First-principles data

Ti₂VNi in P4/mmm | OFR2 | mean atomic volume 13.9 Å³ per atom
BaWSe₄ in I4₁/amd | DFT (r2SCAN) (remark: without LO-TO splitting) | highest Γ-point phonon frequency 321 1/cm
Sc₂NbZn in P4/mmm | hybrid DFT (HSE06) | computed energy gap 0.00 eV
B₂Al₂N₃As in Cmm2 | HISS | lowest q = 0 optical phonon frequency ν_opt (minus sign if imaginary) -337.4 1/cm